harmonic transition-state theory on rev-vdW-DF2 predicts that the reaction MoO2(acac)2* → MoO2(CH3C(O)CC(CH3)O)(acac)* + H* on Mo(110) precovered with 11.4 Si per nm² (1.75 nm² cell, acac: acetylacetonate) (remark: this method missed its lab check on clean surfaces' barriers; the barrier may be too high, as the path starts above the reactants' lowest state; may be too fast, as any rise to the separated fragments isn't counted) has a log10 k_f(200 °C) in s⁻¹ of -7.4, a log10 k_f(300 °C) in s⁻¹ of -4.7, a log10 k_f(400 °C) in s⁻¹ of -2.7 and a log10 of the fraction of gas-phase collisions with the surface that lead to reaction at 300 °C of 0.0. harmonic transition-state theory on r2SCAN+rVV10//rev-vdW-DF2 predicts that *CH2NCCH + *O → *CHCNCH + *OH on Ru(10-11) (remark: the same calculation in rev-vdW-DF2 missed its lab check on barriers) has a common logarithm of the rate constant of the forward reaction in s⁻¹ per site, at 200 °C and unit coverages of -6.4, a common logarithm of the rate constant of the forward reaction in s⁻¹ per site, at 300 °C and unit coverages of -2.9, a common logarithm of the rate constant of the forward reaction in s⁻¹ per site, at 400 °C and unit coverages of -0.4 and a log10 of the site-normalized backward rate constant in s⁻¹ at unit coverages, 300 °C of 1.4. harmonic transition-state theory on rev-vdW-DF2 gives Rh(CO)2* → Rh(CO)* + CO* on Rh(211) (remark: this method missed its lab check on barriers) a log10 k_f(200 °C) in s⁻¹ of 10.4, a log10 k_f(300 °C) in s⁻¹ of 10.7, a log10 k_f(400 °C) in s⁻¹ of 11.0 and a log10 of the site-normalized backward rate constant in s⁻¹ at unit coverages, 300 °C of 9.5.